Calculated properties

| crystal | case | theory | remark | isotropic static electronic polarizability [Å^3] |
|---|---|---|---|---|
| gaseous SiMe(OMe)3 | name: trimethoxy(methyl)silane | ωB97M-V without VV10//ωB97X-D3(BJ) | not checked against measurements | 12.7 |
| gaseous B(allyl)Cl2 | name: (allyl)dichloroborane | ωB97M-V without VV10//ωB97X-D3(BJ) | not checked against measurements | 11.8 |
| gaseous CoCp(C2H4)2 | name: (cyclopentadienyl)bis(ethylene)cobalt | ωB97M-V without VV10//ωB97X-D3(BJ) | not checked against measurements | 19.0 |
| gaseous ZnEt2(OH2) | name: aquadiethylzinc | ωB97M-V without VV10//ωB97X-D3(BJ) | not checked against measurements | 12.9 |
| gaseous Si(OEt) | name: ethoxosilicon | ωB97M-V without VV10//ωB97X-D3(BJ) | not checked against measurements | 10.3 |
| gaseous HfI | name: hafnium monoiodide | ωB97M-V without VV10//ωB97X-D3(BJ) | not checked against measurements | 17.0 |
| gaseous VCl3(OEt) | name: trichloro(ethoxo)vanadium | ωB97M-V without VV10//ωB97X-D3(BJ) | not checked against measurements | 16.6 |
| gaseous SH(OMe) | name: hydrido(methoxo)sulfur | ωB97M-V without VV10//ωB97X-D3(BJ) | not checked against measurements | 6.15 |